DFT results

* Ni_2 cluster on low-cristobalite SiO2(101) with 4.9 single silanol groups per square nanometre: r2SCAN+rVV10 (remark: this method missed its lab check; reactions weren't searched for, so a lower one may exist) energy of the configuration with broken surface bonds relative to the lowest-energy intact one -1.95 eV